With r2SCAN, we obtain for an O atom (bonded to 3 Ga; 2.72 Å from the defect) at an O vacancy holding one H (charge +1; as H on metal; the missing O was bonded to 3 Ga; nearest metals Ga at 1.8 Å, Ga at 1.9 Å, Ga at 2.2 Å, Ga at 3.6 Å and Ga at 3.8 Å) in amorphous In-Ga oxide (In:Ga = 1:5) (remark: not checked against measurements; a learned potential made the glass; without the cell's charged background, about 0.2 eV higher per unit of positive charge; with the core hole its sign may differ) a ΔEB(O 1s, initial state) with respect to the pristine-film O average of -0.36 eV and an initial-state ΔBE(O 1s) vs. the same atom without the defect of -0.10 eV.